Calculated properties

formula & system & functional & remark & energy measured from the phase-separated perovskites 0.75 BaTiO$_{3}$ + 0.25 LaGaO$_{3}$ [meV per formula unit] \\
\hline
(La, Ga) co-substituted perovskite BaTiO$_{3}$ (2 La on Ba sites and 2 Ga on Ti sites per 8 formula units) & quasi-random site occupation (one cell), zero-stress geometry & DFT-PBEsol & not checked against measurements & 27.8 \\